First-principles data

According to r2SCAN+rVV10, C₁₂H₁₁NO₃S₂ [P2₁] has an average Bader charge of C of 0.23 e, an average Bader charge of H of 0.06 e, an average Bader charge of O of -1.05 e, an average Bader charge of N of -0.74 e and an average Bader charge of S of 0.19 e.

According to r2SCAN, La₆Cu₆O₁₇ [C2/m] has an average Bader charge of La of 2.16 e, an average Bader charge of Cu of 1.19 e and an average Bader charge of O of -1.18 e.

According to r2SCAN+rVV10, SrHgGeSe4 [Ama2] has an average Bader charge of Sr of 1.55 e, an average Bader charge of Hg of 0.45 e, an average Bader charge of Ge of 1.04 e and an average Bader charge of Se of -0.76 e.

At the r2SCAN level, Ta2Nb10RhAu3 [Pmmm] shows an average Bader charge of Ta of 0.53 e, an average Bader charge of Nb of 0.61 e, an average Bader charge of Rh of -1.71 e and an average Bader charge of Au of -1.81 e.

According to r2SCAN+rVV10, CmH₂Cl [P3̄m1] has a Bader partial charge averaged over Cm sites of 1.85 e, an average Bader charge of H of -0.59 e and an average Bader charge of Cl of -0.68 e.

At the r2SCAN level, La₂Rh₃IrAs₄ [P4̄m2] shows an average Bader charge of La of 1.59 e, an average Bader charge of Rh of -0.49 e, an average Bader charge of Ir of -0.68 e and an average Bader charge of As of -0.26 e.

At the r2SCAN+U level, TlNiAtO₆ [P312] shows an average Bader charge of Tl of 1.75 e, an average Bader charge of Ni of 1.39 e, an average Bader charge of At of 3.25 e and an average Bader charge of O of -1.06 e.

According to r2SCAN, high-temperature cubic KClO₄ has an average Bader charge of K of 0.93 e, an average Bader charge of Cl of 3.29 e and an average Bader charge of O of -1.05 e.